* BaSrTi$_{2}$O$_{6}$ (space group Amm2), biaxial ε$_{∥}$ = +4.5%, (001) plane: PET-OMat-S (machine-learned potential) energy difference ΔE with respect to the unstrained lattice 45.08 meV/atom, average in-plane stress (σ$_{xx}$ + σ$_{yy}$)/2 (tensile > 0) 11.21 GPa
* ZrReS$_{4}$ (space group P$\bar{6}$m2): vdW-DF (remark: doubtful) magnetic moment per atom 0.00 μB per atom
* CsNiSiO$_{4}$ (space group P31c): DFT (r2SCAN) magnetic moment per atom 0.00 μB per atom
* TiNbMo$_{2}$ (space group Imm2): DFT-PBEsol lattice parameter a 3.156 Å, lattice parameter b 4.422 Å, lattice parameter c 9.099 Å, crystal density 8.699 g/cm3, mean nearest-neighbour distance 2.692 Å, minimum first-shell distance around Ti 2.719 Å
* ThBi2 (space group P4/nmm), at 1 GPa: DFT (r2SCAN) (remark: doubtful) near-Fermi-level density of states (DOS, window half-width ≈ 0.2 eV) 0.376 states/eV per atom
* Mn3Co9O16 (space group P-4m2): PBE+U formation enthalpy -1.52 eV/atom
* Sr$_{2}$ZrHfO$_{6}$ (space group Amm2), at 4 gigapascals: AM05 electron band mass 0.53 mₑ
* TaWCo$_{3}$Cu (space group R3m), biaxial ε$_{∥}$ = +1%, (0001) plane: DFT-PBEsol near-Fermi-level density of states (DOS, window half-width ≈ 0.2 eV) 1.285 states/eV per atom